compound & space group & system & method & remark & smallest-magnitude principal value of the ¹³⁹La hyperfine tensor [MHz] & ¹³⁹La A-tensor principal component (intermediate in magnitude) [MHz] & eigenvalue of the ¹³⁹La hyperfine interaction tensor with the largest absolute value [MHz] \\
\hline
hexagonal La2O3 & P-3m1 & Cr on La's site, charge 0, spin 3/2, about Cs symmetry, nucleus: La with 7 O at 2.37 to 2.78 Å, 3.9 Å from the atom with the most spin, mean of 2 alike & HSE & hardly checked against measurements for such a metal; the isotropic part lacks core polarization & -0.90 & -1.25 & -1.87 \\